Computed values

At the r²SCAN level, TaB (space group Cmcm) (remark: without LO-TO splitting) shows a maximum zone-center phonon frequency (no LO-TO splitting) of 606 cm-1.
At the PET-OMat-S (machine-learned potential) level, CuBiO$_{4}$ (space group Cmmm) (under biaxial strain of -0.5% in the (001) plane) shows an atomic volume of 12.2 A^3/atom.
At the GGA-PBEsol level, Sc$_{2}$Ba$_{2}$O$_{5}$ (space group C2/m) (remark: doubtful: two programs disagree under PBEsol) shows a hole effective mass m$_{h}$* harmonically averaged over directions of 1.928 m_0.
At the PBEsol+D3(BJ) level, AlMgBa$_{2}$BO$_{6}$ (space group R3m) shows a direction-averaged optical dielectric constant of 3.654, a directionally averaged long-wavelength refractive index of 1.912 and a birefringence n$_{∥}$ − n$_{⊥}$ relative to the optic axis of -0.047.
At the r²SCAN level, InMn$_{2}$AgTe$_{4}$ (space group I$\bar{4}$2m) (under biaxial strain of +1.5% in the (001) plane) shows an atomic volume of 32.9 A^3/atom.
At the HSE level, CoCuAl (space group I4mm) (-1.2% uniaxial strain along [110]) shows a theoretical band gap of 0.00 eV.
According to r²SCAN, Cu2RhAl3 (space group Cmmm) has a DOS near E$_{F}$ (about ±0.2 eV) of 0.219 states/eV per atom.
According to TASK, Sn4SSe2Te (space group Pmm2) (remark: doubtful: the gap is so narrow that the bands may be inverted) has a hole effective mass m$_{h}$* harmonically averaged over directions of 0.093 m_0.
At the B3LYP level, In$_{2}$CdSiO$_{6}$ (space group R3) (under biaxial strain of +2.25% in the (0001) plane) shows a theoretical E$_{g}$ (direct) of 3.362 eV.
At the GGA-PBEsol level, Au$_{5}$AgCd$_{2}$ (space group I4/mmm) shows an atomic volume of 17.4 A^3/atom.
According to HSE, NaK$_{3}$Cs$_{2}$H$_{4}$F$_{2}$ (space group C2) (under biaxial strain of +0.5% in the (001) plane) has a theoretical band gap of 4.20 eV.
According to PET-OMat-S (machine-learned potential), CdAu$_{2}$SiSe$_{3}$Te (space group Cm) has an E$_{form}$ of -0.21 eV per atom.